Simulation summary

1. In2O3 [C2/m], (110) surface, 9.5 Å film: PBEsol VBM depth below vacuum 6.03 eV; vs experimental value: In2O3 (Ia-3): ionisation energy = 8.15 eV